Computed values

Compound	Case	Method	Remark	ΔE$_b$ (positive if bound) vs. free H and F atoms, charge 0 in both initial and final states [eV]	Binding energy (positive if bound) relative to a free H atom and a free F atom (Fermi level at the VBM of Si0.75Ge0.25) [eV]	Binding energy (positive if bound) relative to a free H atom and a free F atom (Fermi level at mid-gap of Si0.75Ge0.25) [eV]	Binding energy (positive if bound) relative to a free H atom and a free F atom (Fermi level at the CBM of Si0.75Ge0.25) [eV]
O vacancy with added H and F near the interface of HfO2/SiO2 on Si0.75Ge0.25(001) strained to Si	0.1 Å deep in amorphous SiO$_2$, taking interface 1, its contact with the top (001) face of Si$_{0.75}$Ge$_{0.25}$, as the origin	r²SCAN	one site in one model; not checked against measurements	7.40	7.40	7.40	7.40